Simulation summary

O₈Si₂TaY (#119), -1% uniaxial strain along [100]
functional: PBE
strain energy per atom: 1.326 meV atom⁻¹
tension-positive uniaxial stress: -3.490 GPa

ordered Ge₀.₅Sn₂.₅N₄ (#216), +3% uniaxial strain along [001]
functional: SCAN
strain energy per atom: 7.374 meV atom⁻¹
tension-positive uniaxial stress: 6.452 GPa

diamond-cubic Ge
functional: PET-MAD-S 1.6 (machine-learned potential)
empirically estimated Vickers hardness: 5.423 GPa
speed of sound (longitudinal, polycrystalline): 4.533 km s⁻¹
transverse elastic wave velocity in the polycrystal: 2.617 km s⁻¹
ΘD (elastic): 304.2 K
experiment: Vickers hardness 7.5 GPa (single crystal, 300 K), longitudinal speed of sound 5.41 km/s, transverse speed of sound 3.2 km/s (cubic), Debye temperature 374 K (pure)

BrK (#225), on the lattice of KCl
functional: HSE06@PBE
calculated lowest direct bandgap: 5.964 eV
experiment: unstrained BrK (NaCl structure, Fm-3m): band gap 7.5 eV (approximate value)

CaF2-type NiSi₂, -3% uniaxial strain along [110], other dimensions held
functional: PBEsol
lowest optical phonon frequency at Γ (imaginary shown as negative): 315.9 cm⁻¹

Ge₂PtZr (#31), +4.5% shear strain between [010] and [100]
functional: PBE
avg. NN distance rNN: 2.574 Å
smallest first-neighbour distance of germanium: 2.522 Å
distance from germanium to the furthest atom in its first coordination sphere: 3.261 Å

ordered Ge₀.₂₅Si₀.₇₅O₂ (#65)
functional: HSE06+D3(BJ)
calculated band gap Eg: 5.59 eV

O₆SnSr₂Zr (#87)
functional: PBE
volumetric mass density: 5.734 g/cc
avg. NN distance rNN: 2.192 Å
lattice parameter a: 5.784 Å
c: 8.330 Å
⟨d⟩ from the Zr site to its 6 NNs: 2.095 Å